DFT results

r2SCAN ΔSCF on r2SCAN+rVV10 geometries gives a B atom (bonded to 3 Cl, and to O of the surface) of intact adsorbed BCl3 on F/a-HfO2 at 6.7 F atoms nm⁻² (coverage = 0.84/nm2) (remark: not checked against measurements; one small patch, and a learned potential made the glass; the surface is metastable, as it has a lower form) a B 1s XPS peak shift in binding energy, referenced to B with 3 bonded Cl neighbours in BCl3 vapour of -1.42 eV, an initial-state component of the B 1s binding energy shift with respect to B coordinated by 3 Cl atoms in gaseous BCl3 of 0.00 eV and a final-state term of ΔBE(B 1s) vs. gas-phase BCl3 (reference B bonded to 3 Cl) of -1.42 eV.

RPBE//r2SCAN+rVV10 gives the reaction O-H* + O-GeMe3* → (O)2GeMe2* + CH4 (later ligand exchange; following O-H* + GeMe4 → O-GeMe3* + CH4; the grafted Ge is bonded to one O of the surface) on amorphous SiO2 with 4.1 OH per nm² (1.45 nm² cell) (remark: r2SCAN+rVV10 missed its lab check on barriers; one patch of a glass that a learned potential made) an energy barrier of 2.09 eV and a reverse barrier height measured from the adsorbed product state of 2.42 eV.

r2SCAN on HSE06 geometries predicts that H_i-Ga_Al in α-aluminium oxide (R-3c, #167) (charge 0, spin 1/2, about C3 symmetry, nucleus: Al with 6 O at 1.85 to 1.98 Å, 3.67 Å from the atom with the most spin, mean of 3 alike, the higher in isotropic coupling's size of 2 such) (remark: this charge is never the stable one; the isotropic part lacks core polarization) has a ²⁷Al isotropic hyperfine coupling constant of 5.37 MHz and an axial part b of the aluminum-27 hyperfine interaction (A∥ = A_iso + 2b) of 0.67 MHz.